Calculated properties

At the DFT (PBEsol) level, Gd on Al's site in α-Al2O3 (R-3c) (neutral) shows a distance between Gd and its 3 nearest O neighbours of 2.07 Å, a Gd–O bond-stretching force constant (3 nearest O neighbours) of 15.9 eV/Å², a gadolinium–oxygen separation for the 4th to 6th closest neighbouring oxygen atoms of 2.34 Å and a Gd–O stretching force constant for the 4th to 6th nearest O atoms of 3.0 eV/Å².